{"formula": "tetragonal BaBe2As2", "sg": "#139", "xc": "r2SCAN+rVV10", "bulk modulus [GPa]": 66}
{"formula": "hexagonal aluminum monosulfide (AlS)", "sg": "#194", "xc": "r2SCAN+D4", "bulk modulus [GPa]": 33}
{"formula": "monoclinic Zr8N7", "sg": "#12", "xc": "DFT (r2SCAN)", "bulk modulus [GPa]": 237}
{"formula": "orthorhombic KNaCaTaAs3", "sg": "#62", "xc": "DFT (r2SCAN)", "bulk modulus [GPa]": 35}
{"formula": "trigonal Ba4Ta2S9", "sg": "#150", "xc": "DFT (r2SCAN)", "bulk modulus [GPa]": 41}
{"formula": "TiTa4N5", "sg": "P63/mmc", "xc": "DFT (r2SCAN)", "bulk modulus [GPa]": 348}
{"formula": "orthorhombic Hf2TiSi4SbSe", "sg": "#38", "xc": "DFT (r2SCAN)", "bulk modulus [GPa]": 117}
{"formula": "TeO2", "sg": "P21/c", "lab value": "TeO2 (paratellurite, P41212): bulk modulus 43.7 GPa (298 K, adiabatic)", "xc": "r2SCAN+rVV10", "bulk modulus [GPa]": 40}
{"formula": "orthorhombic Sr2Ce2O5", "sg": "#55", "xc": "DFT (r2SCAN)", "bulk modulus [GPa]": 101}
{"formula": "orthorhombic Li4CoFe3O8", "sg": "#51", "xc": "DFT (r2SCAN)", "bulk modulus [GPa]": 142}
{"formula": "orthorhombic MoFe3B4", "sg": "#59", "xc": "DFT (r2SCAN)", "bulk modulus [GPa]": 242}
{"formula": "Ni4ZnAl2Ge", "sg": "I4/mmm", "xc": "DFT (r2SCAN)", "bulk modulus [GPa]": 177}